clean Cu(111) single-crystal surface, ordered monolayer of the alcohol C12H26O (R-OH → RO* + ½ H2, R = dodecyl), 5.21 molecules per nm², 2 per cell by optB88-vdW on rev-vdW-DF2 geometries (remark: not checked against measurements; noisy by about 0.05 eV) → WF of the uncoated surface 5.09 eV